Simulation summary

RPBE//r2SCAN+rVV10 gives the reaction Ge2H6(g) + Cl* → GeH3* + GeH3Cl(g) (exchange with a surface group; the two bonds swap partners) at a surface Si atom that is rebonded to a step on Cl/Si(001)-(2×1) with rebonded SB-type steps (periodic surface cell, 4.73 nm²) (remark: not checked against measurements) an adsorption energy before reaction (negative if bound) of 0.29 eV and an E(separated products, best site found) − E(separated reactants) of 0.22 eV.
binary-encounter-Bethe (BEB) theory on Hartree-Fock orbitals with an ωB97M-V threshold predicts that gaseous CrCl (name: chromium monochloride) (remark: not checked against measurements; Hartree-Fock's electronic state may differ from DFT's) has an electron-impact total ionization cross section (TICS) at 70 eV of 7.10 Å², an electron-impact total ionization cross section (TICS) at 100 eV of 6.80 Å², an electron-impact total ionization cross section (TICS) at 200 eV of 5.39 Å², an electron-impact total ionization cross section (TICS) at 500 eV of 3.22 Å² and an electron-impact total ionization cross section (TICS) at 1000 eV of 1.98 Å².
ωB97M-V//ωB97X-D3(BJ) gives the gas-phase dissociative ionization e⁻ + SnCl3(OiPr) → SnCl3 + OiPr⁺ (rearranged) + 2 e⁻ (remark: not checked against measurements) a thermodynamic energy threshold E_thr at 0 K of 8.71 eV.
r2SCAN predicts that a Zn atom (bonded to 5 O; 2.11 Å from the defect) at an O vacancy (charge +2; the missing O was bonded to 3 In and 1 Zn; nearest metals Zn at 2.1 Å, In at 2.2 Å, In at 2.5 Å, In at 2.7 Å and Zn at 3.4 Å) in non-crystalline In-Zn oxide of metal composition In:Zn = 1:1 (remark: not checked against measurements; a learned potential made the glass; without the cell's charged background, about 0.2 eV higher per unit of positive charge; with the core hole its sign may differ) has a Zn 1s BE shift (initial state only) vs. mean Zn BE of the defect-free film of -0.04 eV and an initial-state chemical shift of the Zn 1s XPS binding energy from the same atom's defect-free value of 0.19 eV.
r2SCAN+rVV10 predicts that acetylacetone (enol) adsorbed on α-quartz SiO2(0001) with 9.7 geminal silanols per nm² (non-dissociative adsorption, θ = 0.70 nm⁻²) has an E_def,surf of 0.26 eV, a deformation energy of the adsorbate of 0.02 eV, an interaction energy of the strained adsorbate and surface in the distortion/interaction analysis of -0.95 eV and a nonlocal correlation contribution to the adsorption energy (dispersion) of -0.29 eV.
PBEsol gives Ca3Pb (space group Pm-3m) (r2SCAN structure) (remark: it has a gap, or nearly one, in some functional, so may be no metal; the lattice has imaginary phonons at 295 K in one or more functionals) an areal ballistic conductance for transport normal to the (001) plane of 0.0732 ×10¹⁵ S/m², an areal ballistic conductance for transport normal to the (110) plane of 0.0739 ×10¹⁵ S/m² and an areal ballistic conductance for transport normal to the (111) plane of 0.0750 ×10¹⁵ S/m².
r2SCAN predicts that an In atom (bonded to 5 O and 1 H; to 6 O without the defect; 2.22 Å from the defect) at an O vacancy holding one H (charge +1; as H on metal; the missing O was bonded to 3 In; nearest metals In at 2.0 Å, In at 2.1 Å, In at 2.2 Å, In at 3.2 Å and Ga at 3.6 Å) in a-InGaZnO (In:Ga:Zn = 3:1:1) (remark: not checked against measurements; a learned potential made the glass; without the cell's charged background, about 0.2 eV higher per unit of positive charge; with the core hole its sign may differ) has an In 1s BE shift (initial state only) vs. mean In BE of the defect-free film of 0.18 eV and an initial-state chemical shift of the In 1s XPS binding energy from the same atom's defect-free value of 0.61 eV.
harmonic transition-state theory on rev-vdW-DF2 predicts that cleavage of iodine from surface-bound SiH₃I, with SiH₃ and I both staying adsorbed, on NiSi₂(111) terminated by silicon (remark: this method missed its lab check on barriers) has a 200 °C forward rate constant, log10(k/s⁻¹) of 8.7, a 300 °C forward rate constant, log10(k/s⁻¹) of 9.3, a 400 °C forward rate constant, log10(k/s⁻¹) of 9.6, a common logarithm of the rate constant of the back reaction in s⁻¹ per site, at 300 °C and unit coverages of 0.5 and a log10 of the fraction of gas-phase collisions with the surface that lead to reaction at 300 °C of -3.3.